Simulation summary

antiperovskite GaCo$_3$N, lattice parameters set to Cr$_3$GaN values / PBEsol / elastic constant C44: 75.74 GPa / largest spin moment on one atom: 0.906 μB / Poisson's ratio (Hill average): 0.284 / longitudinal speed of sound in a polycrystal: 6.038 km/s / transverse speed of sound in a polycrystal: 3.315 km/s / elastic Debye temperature: 498.1 K
In2Ga3AlSb6 in P3m1 / PBE+D3(BJ) (remark: doubtful) / elastic constant C44: 22.21 GPa / Poisson's ratio (Hill average): 0.306 / Vickers hardness (empirical estimate): 3.163 GPa / longitudinal speed of sound in a polycrystal: 3.768 km/s / transverse speed of sound in a polycrystal: 1.993 km/s / elastic Debye temperature: 210.3 K